* tetragonal MgPd<sub>5</sub>Sb in P4/mmm, #123, (100) face: r2SCAN meta-GGA work function 4.5 eV
* tetragonal In<sub>2</sub>Se<sub>2</sub>S in I4<sub>1</sub>md, #109, F<sub>i</sub> center: r2SCAN+rVV10 (remark: may include the filling of a band) binding energy of one added F atom 2.24 eV
* Nb3Te in Pm-3n, interstitial O: DFT (PBEsol) binding energy of one added O atom 2.19 eV, volume that one added O atom takes up 13.4 Å³, change of the cell's net moment with one O atom added 0.00 μB
* CaNi3ZnAl in P2/m: r2SCAN meta-GGA bulk modulus 113 GPa
* hexagonal Sc<sub>5</sub>Si<sub>3</sub> in P6<sub>3</sub>/mcm, #193, (0001) face: r2SCAN meta-GGA work function 2.6 eV
* orthorhombic GdCoSi<sub>2</sub> in Cmcm, #63: r2SCAN meta-GGA formation energy -0.7 eV/atom
* tetragonal indium monosulfide in I4/mmm, #139, (110) face: r2SCAN meta-GGA surface energy 0.3 J/m2
* tetragonal La<sub>2</sub>NiO<sub>4</sub> in I4/mmm, #139: r2SCAN meta-GGA share of the equilibrium shape on {001} 6.6 %
* Pb4SnTe5 in R-3m, neutral Pb vacancy: r2SCAN+rVV10 change of the net moment by a vacancy 0.00 μB
* monoclinic Cs<sub>3</sub>GeSe<sub>3</sub> in C2/c, #15: a fit to the RPA's screening (on r2SCAN's bands) inverse range of the screening 1.15 Å⁻¹
* monoclinic Pd<sub>8</sub>Au<sub>2</sub>Al in C2/m, #12: r2SCAN meta-GGA density 12.62 g/cm³, energy above competing phases 6 meV/atom, cohesive energy 4.22 eV/atom, states at Fermi level 0.85 per eV per atom
* orthorhombic CdSiN<sub>2</sub> in Pna2<sub>1</sub>, #33: a search for surface states (r2SCAN) computed semilocal surface band gap 1.54 eV
* stannite-type CuZn<sub>2</sub>GaSe<sub>4</sub>, gap: HSE06, wavelength: 589, thickness: 500: r2SCAN with independent particles and HSE06's gap, at long wavelengths long-wave refractive index by independent particles 2.61, long-wave birefringence by independent particles 0.024
* monoclinic TbGaSn<sub>2</sub>O<sub>7</sub> in P2<sub>1</sub>/c, #14: r2SCAN+rVV10 shear modulus 44 GPa, Young's modulus 116 GPa
* orthorhombic Ta<sub>2</sub>NbC<sub>3</sub> in Immm, #71: r2SCAN meta-GGA (remark: 100% if the elements aren't told apart) share of the equilibrium shape on its main form of face 66 %
* Nb8Mo7SbO32 in Fmmm: r2SCAN+U (remark: the magnetic order is undecided) largest atomic moment 1.72 μB, magnetisation 0.06 T, size of the spin polarisation at Fermi level 61 %, lead of parallel spins over the best other order -65 meV per magnetic atom
* orthorhombic Ca<sub>2</sub>TmGaSe<sub>5</sub> in Cmc2<sub>1</sub>, #36: r2SCAN+rVV10 volume 24 Å³/atom
* rhombohedral InSnTe in R-3m, #166, start: HSE06: GW (G₀W₀@HSE06) computed band gap 0.3 eV
* monoclinic BaGaAlO<sub>4</sub> in C2, #5: r2SCAN meta-GGA bulk modulus 78 GPa
* half-Heusler ZrRuSb: r2SCAN meta-GGA bulk modulus 148 GPa
* AgCuZnSiTe4 in I-4, elements: metals: r2SCAN meta-GGA energy of the cheapest swap of two unlike atoms 0.16 eV
* tetragonal HfTi<sub>4</sub>N<sub>4</sub> in I4/m, #87: r2SCAN+rVV10 formation energy -1.8 eV/atom
* monoclinic Sr<sub>5</sub>Pt<sub>2</sub>Zn<sub>5</sub> in C2/m, #12: r2SCAN meta-GGA formation energy -0.5 eV/atom
* rhombohedral Th<sub>2</sub>Zn<sub>17</sub> in R-3m, #166: r2SCAN meta-GGA density 8.63 g/cm³, energy above competing phases -21 meV/atom, cohesive energy 2.20 eV/atom, states at Fermi level 0.21 per eV per atom